{"compound": "Tb4MgIr", "space_group": "#216", "method": "r2SCAN", "remark": "4f levels left out", "theoretical E_gap [eV]": 0.00}
{"compound": "RbCaUBr6", "space_group": "#163", "method": "r²SCAN+U", "magnetization M [Bohr magnetons per atom]": 0.33}
{"compound": "TaRuIrGa", "space_group": "I-4m2", "method": "r2SCAN", "G [GPa]": 111, "Young's modulus of elasticity [GPa]": 292, "Poisson's ratio (μ)": 0.32, "volumetric mass density [g/cm³]": 15.2, "bulk modulus B [GPa]": 266, "A^U": 0.44}
{"compound": "YIrGa", "space_group": "#62", "method": "r2SCAN", "B0 [GPa]": 133}
{"compound": "CuGaAlO4", "space_group": "#91", "method": "r²SCAN+U", "EFG Vzz (Cu) [×10²¹ V/m²]": -23.5, "EFG asymmetry (Cu)": 0.08, "absolute value of eQV_zz/h at the copper nucleus [MHz]": 125, "maximum copper nuclear quadrupole resonance (NQR) frequency [MHz]": 62.5, "EFG Vzz (Ga) [×10²¹ V/m²]": -2.77, "EFG asymmetry (Ga)": 0.87}
{"compound": "Hf2Rh3", "space_group": "C2/m", "method": "r2SCAN", "volume-normalized absorption cross section of a small nanosphere in water (400–700 nm) [μm²/μm³]": 12, "volume-normalized absorption cross section of a small nanosphere in water (700–1350 nm) [μm²/μm³]": 4.5}
{"compound": "Dy2GeBr2", "space_group": "P-3m1", "method": "r²SCAN+rVV10", "in-plane electron effective mass m*ab [mₑ]": 0.21, "conduction-band effective mass along c [mₑ]": 1.1}
{"compound": "Zr2Pd2InBi", "space_group": "#122", "method": "r2SCAN", "pressure coefficient of the band gap dE_g/dP [meV/GPa]": 5.4, "theoretical hydrostatic deformation potential of the gap (dE_g/dlnV) [eV]": -0.64, "theoretical dE_g^dir/d ln V [eV]": -0.64, "bulk modulus B [GPa]": 118}
{"compound": "SrTiV2O8", "space_group": "C2/m", "method": "r2SCAN", "B0 [GPa]": 62}
{"compound": "Pb3SnTe4", "space_group": "P4/mmm", "method": "HSE06", "theoretical E_gap [eV]": 0.65}
{"compound": "Cs3Hg2CdF9", "space_group": "#164", "method": "r2SCAN", "G [GPa]": 21.2, "Young's modulus of elasticity [GPa]": 57.2, "Poisson's ratio (μ)": 0.35, "volumetric mass density [g/cm³]": 6.37, "bulk modulus B [GPa]": 61.9, "A^U": 0.38}
{"compound": "Sr3Ga2Ge4", "space_group": "#12", "method": "r2SCAN", "plasma frequency [eV]": 1.10, "r.m.s. Fermi speed [×10⁵ m/s]": 4.04, "figure of merit ρ0λ [×10⁻¹⁶ Ω m²]": 181, "min. plasma freq. [eV]": 0.68, "maximum plasma frequency [eV]": 1.43, "product of bulk resistivity and mean free path (ρ0λ) along the optimal axis [×10⁻¹⁶ Ω m²]": 119}
{"compound": "Pt2ZrGa", "space_group": "Cmcm", "method": "r2SCAN", "formation energy [eV per atom]": -1.05}
{"compound": "AgGe2Te4", "space_group": "#111", "method": "r²SCAN+rVV10", "Ag 4d electron count per atom (filled states)": 9.8, "occupied Ag 4d band center relative to the Fermi level [eV]": -4.65, "Ge 4s electron count per atom (filled states)": 1.6, "occupied Ge 4s band center relative to the Fermi level [eV]": -9.29, "Ge 4p electron count per atom (filled states)": 2.4, "Te 5s electron count per atom (filled states)": 1.8}
{"compound": "Mg2Ir3Ga2", "space_group": "R-3m", "method": "r2SCAN", "Ir–Ga nearest-neighbor distance [Å]": 2.51, "Mg–Ir nearest-neighbor distance [Å]": 2.68}
{"compound": "Ba2MgAg6Ga", "space_group": "#166", "method": "r2SCAN", "G [GPa]": 14.0, "Young's modulus of elasticity [GPa]": 38.2, "Poisson's ratio (μ)": 0.37, "volumetric mass density [g/cm³]": 6.51, "bulk modulus B [GPa]": 46.6, "A^U": 1.6}